DFT results

hexagonal GaN, substitutional Ca on the Ga site paired with H at an interstitial site (Ca_Ga–H_i), charge +1, spin 1/2, about C1 symmetry, nucleus: N with 3 Ga at 1.96 to 1.98 Å and 1 Ca at 2.28 Å, with the most spin; r2SCAN on HSE06 geometries (remark: in a test radical the isotropic part was over 25% off the all-electron value); ¹⁴N Fermi contact hyperfine constant: 34.4 MHz; dipolar hyperfine coupling T of ¹⁴N (A∥ = A_iso + 2T): 25.4 MHz
wurtzite AlN (P63mc, hexagonal), substitutional Pt on the Al site (Pt_Al), charge +1, spin 1, about C3v symmetry, nucleus: N with 3 Al at 1.94 Å and 1 Pt at 2.03 Å, 2.03 Å from the atom with the most spin; r2SCAN on HSE06 geometries (remark: in a test radical the isotropic part was over 25% off the all-electron value); ¹⁴N Fermi contact hyperfine constant: 1.36 MHz; dipolar hyperfine coupling T of ¹⁴N (A∥ = A_iso + 2T): -0.98 MHz
h-BN (P63/mmc, hexagonal), antisite B on the N sublattice paired with substitutional Si on the B site (B_N–Si_B), at the measured lattice, charge 0, spin 1/2, about Cs symmetry, nucleus: N with 2 B at 1.43 to 1.45 Å and 1 Si at 1.66 Å, 3.01 Å from the atom with the most spin, mean of 2 alike; HSE06 hybrid DFT; ¹⁴N Fermi contact hyperfine constant: 0.40 MHz; dipolar hyperfine coupling T of ¹⁴N (A∥ = A_iso + 2T): 0.76 MHz; quadrupolar coupling constant C_Q for nitrogen-14: -0.87 MHz; η_Q: 0.58; spin density integrated over the atom's Voronoi cell: 0.010 electrons; integrated p spin density inside the atomic PAW sphere: 0.006 electrons
beta-Si3N4 (P63/m), C on N's site next to Mg on Si's site, charge 0, spin 1/2, on the N site with 3 Si at a mean 1.73 Å, about C1 symmetry, nucleus: N with 3 Si at 1.73 to 1.74 Å, 2.75 Å from the atom with the most spin; PBEsol on HSE06 geometries; ¹⁴N Fermi contact hyperfine constant: 8.64 MHz; dipolar hyperfine coupling T of ¹⁴N (A∥ = A_iso + 2T): 3.24 MHz; quadrupolar coupling constant C_Q for nitrogen-14: -1.92 MHz; spin density integrated over the atom's Voronoi cell: 0.063 electrons
Si2N2O (Cmc21), F on O's site next to P on Si's site, charge +1, spin 1/2, about C1 symmetry, nucleus: N with 1 P at 1.65 Å and 2 Si at 1.77 to 1.78 Å, 1.65 Å from the atom with the most spin; DD-PBE0 on HSE06 geometries; ¹⁴N Fermi contact hyperfine constant: 17.1 MHz; dipolar hyperfine coupling T of ¹⁴N (A∥ = A_iso + 2T): 7.64 MHz; quadrupolar coupling constant C_Q for nitrogen-14: -2.78 MHz; spin density integrated over the atom's Voronoi cell: 0.133 electrons